Formula & Symmetry & Theory & Remark & Result \\
\hline
lead bismuth oxyiodide (PbBiO2I) & No. 63 & r²SCAN shifted to the HSE06 gap + spin-orbit coupling & - & static refractive index n(0) 2.52; ε_inf 6.35; refractive index at a wavelength of 589 nm 2.71; long-wavelength birefringence 0.154; birefringence at 589 nm 0.202; optical absorption edge at 1 μm⁻¹ (direct transitions only) 2.82 eV \\
PrSO5H & No. 14 & r2SCAN meta-GGA & - & incompressibility 86 GPa \\
IrCo4Ti & No. 216 & r2SCAN meta-GGA & - & magnetic polarization J 1.11 T; spin polarisation at the Fermi level -16 % \\
Cu4Ni3Sc2 & No. 69 & r2SCAN meta-GGA & elastically unstable & elastic constant C11 253 GPa; elastic constant C12 105 GPa; elastic constant C13 69.9 GPa; elastic constant C22 244 GPa; elastic constant C23 95.9 GPa; elastic constant C33 265 GPa \\
Y4N2S3 & No. 12 & HSE06 hybrid DFT & - & calculated smallest direct gap 2.39 eV; calculated E_g (with SOC) 2.34 eV \\
BeLiKF4 & No. 173 & HSE06 hybrid DFT & - & calculated band gap 9.21 eV \\
YSrNaBr6 & No. 163 & r²SCAN+rVV10 & - & nearest-neighbour Y–Br distance 2.80 Å; nearest-neighbour Na–Br distance 2.99 Å; nearest-neighbour Sr–Br distance 3.03 Å \\
Ta5P3 & No. 62 & r2SCAN meta-GGA & - & N(E_F) 0.47 per eV per atom \\
Ga2Mn2YC & No. 123 & r2SCAN meta-GGA & - & average QTAIM charge of Y 1.70 e; average QTAIM charge of Mn 0.63 e; average QTAIM charge of Ga -0.73 e; average QTAIM charge of C -1.50 e \\
Ru7Sr2O18 & No. 2 & r2SCAN meta-GGA & - & Pugh's ductility index (B/G) 2.02; longitudinal wave velocity 5.89 km s⁻¹; shear wave velocity 3.22 km s⁻¹; Debye sound velocity v_D 3.59 km s⁻¹; Θ_D 471 K; minimal lattice thermal conductivity (k_min) 1.3 W/m-K \\
Sc3YLa3Se8 & No. 166 & r²SCAN+rVV10 & - & L* 38; redness (a*) 13; colour coordinate b* -15; C* 20 \\
Bi2Zr4Sb & No. 122 & r2SCAN meta-GGA & - & Fermi-level density of states g(E_F) in the presence of SOC 0.70 per eV per atom \\